DFT results

transition-state theory on optB88-vdW//r2SCAN+rVV10 (no better than guessing on published processes) predicts that the initial uptake of HfCl4 with no inhibitor on bare Cu(111) versus amorphous SiO2 with 4.1 F per nm² (at 10 Pa precursor) (remark: r2SCAN+rVV10 missed its lab check on sticking probabilities; first steps on ideal surfaces, not a film's selectivity; one patch of a glass that a learned potential made; the limits are for a further step that takes 1 s or no time; the slab has a lower form; this approach missed its lab check on selectivity) has a lower limit of log10 of the uptake rate on Cu(111) over that on fluorinated SiO2 (150 °C) of 0.8, a lower limit of log10 of the uptake rate on Cu(111) over that on fluorinated SiO2 (250 °C) of -1.6, a lower limit of log10 of the uptake rate on Cu(111) over that on fluorinated SiO2 (350 °C) of -3.2, a upper limit of log10 of the uptake rate on Cu(111) over that on fluorinated SiO2 (150 °C) of 11.6, a upper limit of log10 of the uptake rate on Cu(111) over that on fluorinated SiO2 (250 °C) of 11.4 and a upper limit of log10 of the uptake rate on Cu(111) over that on fluorinated SiO2 (350 °C) of 12.3.